ordered SnTe₀.₂₅Se₀.₅S₀.₂₅ (P2/m, #10), electron carriers | HSE06+SOC | S at carrier concentration 1e+18 cm⁻³ and T = 600 K: -33 μV/K | S at carrier concentration 1e+19 cm⁻³ and T = 600 K: -42 μV/K | S at carrier concentration 1e+20 cm⁻³ and T = 600 K: -67 μV/K | S at carrier concentration 1e+21 cm⁻³ and T = 600 K: -53 μV/K
InSbTe₃ (R3m, #160), hole-type charge carriers | r²SCAN+SOC (remark: The undoped crystal's own electrons and holes change the coefficient by 10 μV/K or more up to 10¹⁹ per cm³ at 300 K, up to 10²⁰ at 600 K and up to 10²⁰ at 900 K, and the second set's often at heavier doping and lower temperature too. Those values, of which some even have their sign reversed, hang on the overlap, and on giving electrons and holes the same relaxation time. r2SCAN can close a real gap. HSE06 gives these bands a gap of 0.12 eV) | S at carrier concentration 1e+18 cm⁻³ and T = 600 K: -82 μV/K | S at carrier concentration 1e+19 cm⁻³ and T = 600 K: -60 μV/K | S at carrier concentration 1e+20 cm⁻³ and T = 600 K: 94 μV/K | S at carrier concentration 1e+21 cm⁻³ and T = 600 K: 72 μV/K
strontium magnesium tungstate (Fm-3m, #225), hole-type charge carriers | r²SCAN+SOC | S at carrier concentration 1e+18 cm⁻³ and T = 600 K: 811 μV/K | S at carrier concentration 1e+19 cm⁻³ and T = 600 K: 613 μV/K | S at carrier concentration 1e+20 cm⁻³ and T = 600 K: 415 μV/K | S at carrier concentration 1e+21 cm⁻³ and T = 600 K: 221 μV/K
Ag2CuPTe4 (I-4), holes | HSE06+SOC | S at carrier concentration 1e+18 cm⁻³ and T = 600 K: 272 μV/K | S at carrier concentration 1e+19 cm⁻³ and T = 600 K: 283 μV/K | S at carrier concentration 1e+20 cm⁻³ and T = 600 K: 147 μV/K | S at carrier concentration 1e+21 cm⁻³ and T = 600 K: 69 μV/K
K3V5O14 (P31m), electrons | r²SCAN+SOC | S at carrier concentration 1e+18 cm⁻³ and T = 600 K: -758 μV/K | S at carrier concentration 1e+19 cm⁻³ and T = 600 K: -559 μV/K | S at carrier concentration 1e+20 cm⁻³ and T = 600 K: -361 μV/K | S at carrier concentration 1e+21 cm⁻³ and T = 600 K: -163 μV/K
K2SrBe2F8 (R-3m), electrons | r²SCAN+SOC | S at carrier concentration 1e+18 cm⁻³ and T = 600 K: -511 μV/K | S at carrier concentration 1e+19 cm⁻³ and T = 600 K: -315 μV/K | S at carrier concentration 1e+20 cm⁻³ and T = 600 K: -137 μV/K
calcium aluminum arsenide (Ca₃Al₂As₄) (C2/c, #15), electron carriers | r²SCAN+SOC | S at carrier concentration 1e+18 cm⁻³ and T = 600 K: -633 μV/K | S at carrier concentration 1e+19 cm⁻³ and T = 600 K: -436 μV/K | S at carrier concentration 1e+20 cm⁻³ and T = 600 K: -249 μV/K | S at carrier concentration 1e+21 cm⁻³ and T = 600 K: -115 μV/K
HgAg₂SiS₄ (I-42m, #121), hole-type charge carriers | HSE06+SOC | S at carrier concentration 1e+18 cm⁻³ and T = 600 K: 668 μV/K | S at carrier concentration 1e+19 cm⁻³ and T = 600 K: 470 μV/K | S at carrier concentration 1e+20 cm⁻³ and T = 600 K: 275 μV/K | S at carrier concentration 1e+21 cm⁻³ and T = 600 K: 118 μV/K
BaCa₆O₁₇P₄ (R-3m, #166), electron carriers | HSE06+SOC | S at carrier concentration 1e+18 cm⁻³ and T = 600 K: -513 μV/K | S at carrier concentration 1e+19 cm⁻³ and T = 600 K: -317 μV/K | S at carrier concentration 1e+20 cm⁻³ and T = 600 K: -139 μV/K | S at carrier concentration 1e+21 cm⁻³ and T = 600 K: -30 μV/K
CuTaO3 (Pnma), holes | r²SCAN+SOC (remark: The undoped crystal's own electrons and holes change the coefficient by 10 μV/K or more up to 10¹⁸ per cm³ at 600 K and up to 10²⁰ at 900 K, and the second set's often at heavier doping and lower temperature too. Those values, of which some even have their sign reversed, hang on the gap, and on giving electrons and holes the same relaxation time. r2SCAN usually makes a gap too narrow. HSE06 gives these bands a gap of 2.03 eV; The holes are so heavy that they may hop rather than move in bands, which the calculation assumes) | S at carrier concentration 1e+18 cm⁻³ and T = 600 K: 328 μV/K | S at carrier concentration 1e+19 cm⁻³ and T = 600 K: 647 μV/K | S at carrier concentration 1e+20 cm⁻³ and T = 600 K: 456 μV/K | S at carrier concentration 1e+21 cm⁻³ and T = 600 K: 258 μV/K
Ba2OsH6 (Fm-3m), electrons | r²SCAN+SOC | S at carrier concentration 1e+18 cm⁻³ and T = 600 K: -759 μV/K | S at carrier concentration 1e+19 cm⁻³ and T = 600 K: -560 μV/K | S at carrier concentration 1e+20 cm⁻³ and T = 600 K: -362 μV/K | S at carrier concentration 1e+21 cm⁻³ and T = 600 K: -160 μV/K
Y3WB7 (Cmcm), electrons | r²SCAN+SOC (remark: The undoped crystal's own electrons and holes change the coefficient by 10 μV/K or more up to 10²¹ per cm³ at 300 K, up to 10²¹ at 600 K and up to 10²¹ at 900 K, and the second set's often at heavier doping and lower temperature too. Those values hang on the overlap, and on giving electrons and holes the same relaxation time. r2SCAN can close a real gap. HSE06 gives these bands no gap) | S at carrier concentration 1e+18 cm⁻³ and T = 600 K: -7 μV/K | S at carrier concentration 1e+19 cm⁻³ and T = 600 K: -7 μV/K | S at carrier concentration 1e+20 cm⁻³ and T = 600 K: -12 μV/K | S at carrier concentration 1e+21 cm⁻³ and T = 600 K: -40 μV/K
Sr2SnO2Se2 (C2/m), electrons | HSE06+SOC | S at carrier concentration 1e+18 cm⁻³ and T = 600 K: -630 μV/K | S at carrier concentration 1e+19 cm⁻³ and T = 600 K: -436 μV/K | S at carrier concentration 1e+20 cm⁻³ and T = 600 K: -266 μV/K | S at carrier concentration 1e+21 cm⁻³ and T = 600 K: -125 μV/K
Ag₂CaGeSe₄ (I222, #23), hole-type charge carriers | r²SCAN+SOC (remark: The undoped crystal's own electrons and holes change the coefficient by 10 μV/K or more up to 10¹⁸ per cm³ at 300 K, up to 10¹⁹ at 600 K and up to 10¹⁹ at 900 K, and the second set's often at heavier doping and lower temperature too. Those values hang on the gap, and on giving electrons and holes the same relaxation time. r2SCAN usually makes a gap too narrow. HSE06 gives these bands a gap of 0.63 eV) | S at carrier concentration 1e+18 cm⁻³ and T = 600 K: 37 μV/K | S at carrier concentration 1e+19 cm⁻³ and T = 600 K: 210 μV/K | S at carrier concentration 1e+20 cm⁻³ and T = 600 K: 110 μV/K
Sr(OH)₂·H₂O (Pmc2₁, #26), electron carriers | HSE06+SOC | S at carrier concentration 1e+18 cm⁻³ and T = 600 K: -492 μV/K | S at carrier concentration 1e+19 cm⁻³ and T = 600 K: -297 μV/K | S at carrier concentration 1e+20 cm⁻³ and T = 600 K: -123 μV/K
tin(II) oxalate (C2/c, #15), hole-type charge carriers | r²SCAN+SOC | S at carrier concentration 1e+18 cm⁻³ and T = 600 K: 783 μV/K | S at carrier concentration 1e+19 cm⁻³ and T = 600 K: 584 μV/K | S at carrier concentration 1e+20 cm⁻³ and T = 600 K: 386 μV/K | S at carrier concentration 1e+21 cm⁻³ and T = 600 K: 186 μV/K